DFT results

| Crystal | System | Functional | Remark | Result |
|---|---|---|---|---|
| antipolar Pbca polymorph of Hf0.5Zr0.5O2 containing 6.25% yttrium in its cation sublattice and 3.12% hydrogen in its anion sublattice | zero pressure, one Hf15Zr15Y2O62H2 SQS | r2SCAN meta-GGA | not checked against measurements | energy above the polar orthorhombic phase (Pca2_1) -9.1 meV per formula unit |
| amorphous In-Zn oxide (In:Zn = 1:5) | Zn atom (bonded to 4 O; 3.77 Å from the defect) at interstitial H (charge -1; as H on metal; nearest metals Zn at 1.6 Å, Zn at 1.9 Å, Zn at 2.1 Å, Zn at 3.0 Å and Zn at 3.1 Å) | LAK on r²SCAN geometries | such values missed their lab check; a learned potential made the glass; usually not the lowest form at this charge | ⁶⁷Zn NQCC (C_Q) 24.2 MHz |